First-principles data

otherwise H-covered Si(001)-2×1 with unrebonded SB steps, reaction Ge2H6(g) → Ge2H5* + H* (dissociative adsorption) at two neighbouring atoms of a step's edge (bare Si and bare Si), 4.73 nm² cell
functional: rev-vdW-DF2//r²SCAN+rVV10
remark: not checked against measurements
binding energy before reaction (negative if bound): -0.54 eV
E(product) − E(separated reactants): -2.61 eV

α-cristobalite SiO2(101) with 4.9 Si-CH3 per nm², etch step (*O)3Si(CH3) + HCl(g) → (*O)3SiCl + CH4(g) (HCl replacing CH3), 1.63 nm² cell
functional: HSE06-D3(BJ)//r²SCAN+rVV10
remark: not checked against measurements
binding energy of the reactant to the surface (negative if bound): -0.34 eV
E(separated products) − E(separated reactants): -1.07 eV
reaction energy ΔE_r (free reactants to adsorbed products, desorption excluded): -1.16 eV
energy required to desorb the volatile reaction product: 0.09 eV